Computed values

I adsorbed on clean Ge(100)-p(2×2) with tilted dimers, 6.3 atoms/nm² (1.28 nm² cell) was studied in HSE06//r²SCAN+rVV10 (remark: r2SCAN+rVV10 missed its lab check on level shifts), where its ΔE_vac vs. the unmodified surface (referenced to the potential deep in the slab) equals 0.74 eV.
AlN(10-10) passivated by one OH on each outermost Al and one H on each outermost N, with 6.5 HCl per nm² adsorbed (0.93 nm² cell) was studied in RPBE//r²SCAN+rVV10 (remark: a rebuilt layer, which a real surface needn't reach; the starting surface has a lower form), where its ΔE_vac vs. the unmodified surface (referenced to the potential deep in the slab) equals -0.80 eV.
initially bare GaN(10-10), after replacing 2 N by 3 O at 6.1 places per nm² (0.99 nm² cell) was studied in r²SCAN+rVV10, where its ΔE_vac vs. the unmodified surface (referenced to the potential deep in the slab) equals 2.00 eV.
Within rev-vdW-DF2//r²SCAN+rVV10, amorphous SiO2 with free OH (rearranged, 4.1 HF adsorbed per nm²) (1.45 nm² cell) (remark: a rebuilt layer, which a real surface needn't reach; one patch of a glass that a learned potential made) is found to have a ΔE_vac vs. the unmodified surface (referenced to the potential deep in the slab) of -0.22 eV.
Within rev-vdW-DF2//r²SCAN+rVV10, Si(111), with one OH on each top Si atom, after replacing 2.6 OH per nm² by F (1.15 nm² cell) (remark: r2SCAN+rVV10 missed its lab check on level shifts) is found to have a ΔE_vac vs. the unmodified surface (referenced to the potential deep in the slab) of 0.58 eV.
Within HSE06//r²SCAN+rVV10, SrTiO3(001) (tetragonal, TiO2-terminated), bare before adsorption of 2.5 HF per nm² (1.21 nm² cell) (remark: a rebuilt layer, which a real surface needn't reach) is found to have a ΔE_vac vs. the unmodified surface (referenced to the potential deep in the slab) of 0.71 eV.
Within RPBE//r²SCAN+rVV10, the initially bare anatase TiO2(001) surface at an adsorbed HCl coverage of 7.0 nm⁻² (1.28 nm² cell) (remark: a rebuilt layer, which a real surface needn't reach; the starting surface has a lower form) is found to have a ΔE_vac vs. the unmodified surface (referenced to the potential deep in the slab) of 0.91 eV.
hydroxylated hexagonal La2O3(0001) (rearranged, surface OH) with 5.0 HCl/nm² adsorbed (1.20 nm² cell) was studied in r²SCAN+rVV10 (remark: a rebuilt layer, which a real surface needn't reach), where its ΔE_vac vs. the unmodified surface (referenced to the potential deep in the slab) equals 0.92 eV.